DFT results

the gas-phase dissociation SiMeCl → SiMe + Cl was studied in PBE0-D3(BJ)//ωB97X-D3(BJ) (remark: not checked against measurements), where its bond dissociation energy at 0 K equals 4.49 eV.
the gas-phase dissociation BMe2(NEt2) → BMe2 + NEt2 was studied in B2GP-PLYP-D3(BJ)//ωB97X-D3(BJ) (remark: not checked against measurements), where its bond dissociation energy at 0 K equals 5.23 eV.
Within CCSD(T)//ωB97X-D3(BJ), the dissociation of MnO2Cl into MnOCl and O in the gas phase (remark: not checked against measurements; some of this molecule's thresholds have a large triples correction; a ground state's spin is unsure; spin-contaminated) is found to have a bond dissociation energy at 0 K of 4.16 eV.
FeCl(CO)3 → FeCl(CO)2 + CO (gas phase) was studied in ωB97M-V//ωB97X-D3(BJ) (remark: not checked against measurements; a ground state's spin is unsure), where its bond dissociation energy at 0 K equals 0.50 eV.
the dissociation of CH2CHO into CHCHO and H in the gas phase (parent molecule: vinoxy radical) was studied in B2GP-PLYP-D3(BJ)//ωB97X-D3(BJ) (remark: not checked against measurements; a species has a lower, rearranged form), where its bond dissociation energy at 0 K equals 4.65 eV.
Within B2GP-PLYP-D3(BJ)//ωB97X-D3(BJ), the gas-phase dissociation Ta(NMe2)5 → Ta(NMe2)4 + NMe2 (remark: not checked against measurements) is found to have a bond dissociation energy at 0 K of 3.05 eV.
the gas-phase dissociation GaMe2(NMe2) → GaMe2 + NMe2 was studied in B2GP-PLYP-D3(BJ)//ωB97X-D3(BJ) (remark: not checked against measurements), where its bond dissociation energy at 0 K equals 3.48 eV.
the gas-phase dissociation Ir(CO)(CNMe) → Ir(CNMe) + CO (CNMe: methyl isocyanide) was studied in CCSD(T)//ωB97X-D3(BJ) (remark: not checked against measurements), where its bond dissociation energy at 0 K equals 2.22 eV.
Within r2SCAN-D4//ωB97X-D3(BJ), the gas-phase dissociation Ga(CH2SiMe3)Cl2 → Ga(CH2SiMe3)Cl + Cl (remark: not checked against measurements) is found to have a bond dissociation energy at 0 K of 4.33 eV.
the gas-phase dissociation GeH3(OiPr) → GeH3 + OiPr was studied in r2SCAN-D4//ωB97X-D3(BJ) (remark: not checked against measurements), where its bond dissociation energy at 0 K equals 3.49 eV.
Within r2SCAN-D4//ωB97X-D3(BJ), the dissociation of GeOBr into GeBr and O in the gas phase (remark: not checked against measurements) is found to have a bond dissociation energy at 0 K of 4.32 eV.
the gas-phase dissociation GeH3(NHtBu) → GeH2(NHtBu) + H was studied in ωB97M-V//ωB97X-D3(BJ) (remark: not checked against measurements), where its bond dissociation energy at 0 K equals 3.37 eV.
Within ωB97M-V//ωB97X-D3(BJ), the gas-phase dissociation InMe → In + CH3 (remark: not checked against measurements) is found to have a bond dissociation energy at 0 K of 2.22 eV.
the gas-phase dissociation BCl3(OMe2) → BCl2(OMe2) + Cl was studied in B2GP-PLYP-D3(BJ)//ωB97X-D3(BJ) (remark: not checked against measurements), where its bond dissociation energy at 0 K equals 4.87 eV.
the gas-phase dissociation AlCl(NEt2) → Al(NEt2) + Cl was studied in CCSD(T)//ωB97X-D3(BJ) (remark: not checked against measurements), where its bond dissociation energy at 0 K equals 3.32 eV.
Zr(NH2)4 → Zr(NH2)3 + NH2 (gas phase) was studied in r2SCAN-D4//ωB97X-D3(BJ) (remark: not checked against measurements), where its bond dissociation energy at 0 K equals 4.02 eV.
Within B2GP-PLYP-D3(BJ)//ωB97X-D3(BJ), the gas-phase dissociation Si(vinyl)Cl2 → SiCl2 + C2H3 (remark: not checked against measurements) is found to have a bond dissociation energy at 0 K of 2.43 eV.
the gas-phase dissociation AsH2(SH) → AsH(SH) + H was studied in r2SCAN-D4//ωB97X-D3(BJ) (remark: not checked against measurements), where its bond dissociation energy at 0 K equals 2.77 eV.
Within ωB97M-V//ωB97X-D3(BJ), the dissociation of GeFI2 into GeI2 and F in the gas phase (remark: not checked against measurements) is found to have a bond dissociation energy at 0 K of 3.43 eV.
Within B2GP-PLYP-D3(BJ)//ωB97X-D3(BJ), the dissociation of MoH2Cl4 into MoHCl4 and H in the gas phase (remark: not checked against measurements; the neutral has a lower form) is found to have a bond dissociation energy at 0 K of 1.53 eV.
the gas-phase dissociation GeMe2F → GeMeF + CH3 was studied in r2SCAN-D4//ωB97X-D3(BJ) (remark: not checked against measurements), where its bond dissociation energy at 0 K equals 1.64 eV.
Within B2GP-PLYP-D3(BJ)//ωB97X-D3(BJ), the gas-phase dissociation MoBr(CO)4 → Mo(CO)4 + Br (remark: not checked against measurements) is found to have a bond dissociation energy at 0 K of 2.48 eV.
Within CCSD(T)//ωB97X-D3(BJ), the gas-phase dissociation SH(NMe2) → S(NMe2) + H (remark: not checked against measurements) is found to have a bond dissociation energy at 0 K of 2.95 eV.
Within PBE0-D3(BJ)//ωB97X-D3(BJ), Pt(CO)3(NH3) → Pt(CO)2(NH3) + CO (gas phase) (remark: not checked against measurements) is found to have a bond dissociation energy at 0 K of 0.84 eV.
the gas-phase dissociation TaOCl → TaCl + O was studied in B2GP-PLYP-D3(BJ)//ωB97X-D3(BJ) (remark: not checked against measurements; a ground state's spin is unsure; lacks the spin-orbit correction; spin-contaminated), where its bond dissociation energy at 0 K equals 8.41 eV.
the gas-phase dissociation W(CO)(NH3) → W(NH3) + CO was studied in B2GP-PLYP-D3(BJ)//ωB97X-D3(BJ) (remark: not checked against measurements), where its bond dissociation energy at 0 K equals 1.64 eV.
Within PBE0-D3(BJ)//ωB97X-D3(BJ), the dissociation of InCl2(PH3) into InCl(PH3) and Cl in the gas phase (remark: not checked against measurements) is found to have a bond dissociation energy at 0 K of 2.18 eV.
the gas-phase dissociation GeMe3(iPr) → GeMe2(iPr) + CH3 was studied in r2SCAN-D4//ωB97X-D3(BJ) (remark: not checked against measurements), where its bond dissociation energy at 0 K equals 3.16 eV.
the gas-phase dissociation GeH(GeH3) → Ge(GeH3) + H was studied in ωB97M-V//ωB97X-D3(BJ) (remark: not checked against measurements), where its bond dissociation energy at 0 K equals 2.87 eV.
the gas-phase dissociation Mo(NtBu)Br2 → Mo(NtBu)Br + Br was studied in PBE0-D3(BJ)//ωB97X-D3(BJ) (remark: not checked against measurements), where its bond dissociation energy at 0 K equals 3.64 eV.
Within r2SCAN-D4//ωB97X-D3(BJ), the gas-phase dissociation SiH2(OMe2) → SiH(OMe2) + H (remark: not checked against measurements) is found to have a bond dissociation energy at 0 K of 3.17 eV.
Within r2SCAN-D4//ωB97X-D3(BJ), the gas-phase dissociation NiHCl → NiH + Cl (remark: not checked against measurements) is found to have a bond dissociation energy at 0 K of 3.70 eV.